First-principles data

MACE-MPA-0 (machine-learned potential) gives CuZrY in P4/nmm (remark: without LO-TO splitting) a top zone-centre optical mode of 177 cm-1. r²SCAN predicts that Ir2YMg2 in I4/mmm (remark: without LO-TO splitting) has a top zone-centre optical mode of 352 cm-1. PET-OMat-S+D3(BJ) (machine-learned potential) predicts that AlHg2AgSe3S in Cm (remark: without LO-TO splitting) has a top zone-centre optical mode of 408 cm-1. GGA-PBEsol gives SnIrBaO6 in P312 (remark: not the ground state; without LO-TO splitting) a top zone-centre optical mode of 681 cm-1. GGA-PBEsol predicts that antiperovskite Ca3NBi (remark: without LO-TO splitting) has a top zone-centre optical mode of 299 cm-1. GGA-PBEsol gives PtTiGe in P63mc (remark: without LO-TO splitting) a top zone-centre optical mode of 257 cm-1. SevenNet-l3i5 (machine-learned potential) gives L10 PtCo in P4/mmm (-1% uniaxial strain along [001]) (remark: without LO-TO splitting) a top zone-centre optical mode of 227 cm-1. PET-OMAD-S (machine-learned potential) predicts that In3Rh2Sc3 in P-62m (remark: without LO-TO splitting) has a top zone-centre optical mode of 235 cm-1. r²SCAN gives SnAu8 in I4/mmm (remark: without LO-TO splitting) a top zone-centre optical mode of 121 cm-1. GGA-PBEsol predicts that TlSrRbCl6 in P312 (remark: without LO-TO splitting) has a top zone-centre optical mode of 236 cm-1. GGA-PBEsol predicts that Mg2SnO4 in Pbam (remark: without LO-TO splitting) has a top zone-centre optical mode of 678 cm-1. PET-OMAD-S (machine-learned potential) predicts that ScAgSe2 in P-421m (remark: without LO-TO splitting) has a top zone-centre optical mode of 225 cm-1.